{"compound": "Ca2Rh4CuSb3", "space_group": "P-4m2", "method": "r²SCAN", "absorption of a small sphere in water (400 to 700 nm) [μm²/μm³]": 23, "absorption of a small sphere in water (700 to 1350 nm) [μm²/μm³]": 6.1}